* orthorhombic bixbyite Mn2O3: hybrid DFT (HSE06) computed band gap 2.2 eV [measured: Mn2O3 (ζ, perovskite, P-1): band gap = 0.45 eV (direct)]
* Sc3Cu5 (P21), no spin: DFT (r2SCAN) volume 16 Å³ per atom
* TiGeMoO6 (P4_2nm): r2SCAN+U volume 10 Å³ per atom
* TiHfN2 (R-3m): DFT (r2SCAN) shear modulus 178.2 GPa, Young's modulus 439 GPa
* Li4TeO5 (I4/m): hybrid DFT (HSE06) computed band gap 4.6 eV
* AuNi6La12 (Im-3): PBEsol+DMFT at 600 K with a fixed double counting, paramagnetic paramagnet's gap by DMFT 0.0 eV, mass enhancement by DMFT 1.04, electronic heat capacity coefficient γ by DMFT, per formula unit 56.5 mJ/(mol K²), largest instantaneous local moment along one axis by DMFT 1.01 μB, paramagnet's largest lasting local moment along one axis by DMFT 0.04 μB
* SrLuMgZr2N5 (R3m): DFT (r2SCAN) bulk modulus 173 GPa
* Cu2ZnMnAs2O8 (C2/m), start: HSE06: DFT (HSE06) band gap of the HSE06 run from which G0W0 starts 1.58 eV